{"compound": "cubic BaIn", "space_group": "#221", "system": "no spin", "method": "r²SCAN", "formation energy per atom [eV per atom]": -0.52}
{"compound": "tetragonal BaCu8P4", "space_group": "#87", "method": "r²SCAN", "formation energy per atom [eV per atom]": -0.35}
{"compound": "monoclinic Th3OsTe2", "space_group": "#12", "method": "r²SCAN+rVV10", "formation energy per atom [eV per atom]": -1.09}
{"compound": "3R-CuRhO2", "method": "r²SCAN", "formation energy per atom [eV per atom]": -0.80}
{"compound": "cubic Tl24Mg3ZnCl32", "space_group": "#221", "method": "HSEsol", "formation energy per atom [eV per atom]": -1.18}
{"compound": "monoclinic Cs16Hg7BeI8Br24", "space_group": "#8", "method": "HSEsol", "formation energy per atom [eV per atom]": -1.38}
{"compound": "rhombohedral Cu6Au", "space_group": "#166", "method": "r²SCAN", "formation energy per atom [eV per atom]": 0.03}
{"compound": "rhombohedral RbBiTe2", "space_group": "#166", "method": "r²SCANh", "formation energy per atom [eV per atom]": -0.74}
{"compound": "monoclinic Sc2FeSi2", "space_group": "#12", "method": "GGA-PBEsol", "formation energy per atom [eV per atom]": -0.84}
{"compound": "tetragonal Y3TaPt12", "space_group": "#123", "method": "r²SCAN", "formation energy per atom [eV per atom]": -1.00}
{"compound": "Fe2Pt3", "space_group": "Fdd2", "method": "r²SCAN", "formation energy per atom [eV per atom]": -0.24}
{"compound": "monoclinic Sc5GeSe5", "space_group": "#12", "method": "r²SCAN", "formation energy per atom [eV per atom]": -1.79}
{"compound": "Ti3GeO8", "space_group": "P2/m", "method": "HSE", "formation energy per atom [eV per atom]": -2.80}
{"compound": "rhombohedral Sc8Al7CrF48", "space_group": "#148", "method": "r²SCAN", "formation energy per atom [eV per atom]": -4.02}
{"compound": "chalcopyrite ZnGeAs2", "space_group": "#122", "method": "r²SCAN", "formation energy per atom [eV per atom]": -0.23, "measured": "formation enthalpy -73.2 kJ/mol"}
{"compound": "tetragonal Pd5SnSe2", "space_group": "#139", "method": "r²SCAN+rVV10", "formation energy per atom [eV per atom]": -0.42}